First-principles data

formula, system, theory, remark, Gibbs free energy of the reactant complex relative to the separated reactants at 25 °C [kJ mol⁻¹], "ΔG‡(TS1) vs. separated reactants (Ge–F formation + H transfer, 25 °C) [kJ mol⁻¹]", "G(first intermediate, adduct) − G(separated reactants) at 25 °C [kJ mol⁻¹]", "ΔG‡(TS2, H transfer) measured from the separated reactants at 25 °C [kJ mol⁻¹]", "ΔG of the second intermediate vs. separated reactants (adduct, 25 °C) [kJ mol⁻¹]", Gibbs free energy change from the isolated reactants to transition state 3 (germanium–oxygen bond scission) at 25 °C [kJ mol⁻¹]
aqueous Ge-O scission with HF as the etching species (Ge(OH)₃-OSiH₃ cluster for SiGe oxide), "no additional explicit waters, 1 M etchant, associative pathway", PBE0-D3(BJ)/SMD//B3LYP-D4, this method missed its lab check, 3.3, 68.9, -5.7, 67.8, 12.3, 11.1